{"formula": "monoclinic Fe₄CoPt₂Ni", "sg": "No. 8", "case": "-1.5% (001) biaxial strain", "xc": "PET-OMat-S (machine-learned potential)", "atomic volume [Å^3/atom]": 12.5}
{"formula": "tetragonal Cs₂CdSnCl₆", "sg": "No. 123", "xc": "DFT-PBE", "electron effective mass [m0]": 0.37}